DFT results

Pt4C (Pm-3m), same cell size and shape as Ir4C
functional: DFT (LDA)
electronic DOS g(EF): 0.987 states/eV per atom

CSi3 (P-4m2)
functional: DFT (r2SCAN)
electronic DOS g(EF): 0.064 states/eV per atom

rock-salt MoN (Fm-3m), on the lattice of TiN
functional: DFT (r2SCAN)
electronic DOS g(EF): 0.778 states/eV per atom
average band velocity magnitude at EF: 6.506 10⁵ m/s

Al7Tl (R-3m)
functional: DFT (LDA)
electronic DOS g(EF): 0.432 states/eV per atom